First-principles data

Crystal; Space group; System; Method; Result
cubic ErZr3Ru4; Im-3m; (110) surface; r2SCAN+U; surface energy 2.26 J/m2
NbO2Br; Pnma; -; HSE06 hybrid DFT; "calculated least direct gap 2.83 eV; calculated band gap with spin-orbit coupling 2.70 eV"
Ti3C2Cl2; R-3m; (0001) surface; r2SCAN meta-GGA; work function 4.53 eV
triclinic Tl3Cu2V2O8; P-1; -; r2SCAN+U; energy above competing phases 35 meV/atom
Mn2TeS; Pmn21; -; r2SCAN+rVV10; volume 25.1 Å³/atom
cubic CuBe4Si; F-43m; -; GGA-PBEsol; formation energy 0.09 eV/atom
hexagonal AgCd3; P-6m2; -; r2SCAN meta-GGA; net magnetic moment 0.00 μB/atom
cubic Nb6InSn; Pm-3; -; GGA-PBEsol; formation energy -0.11 eV/atom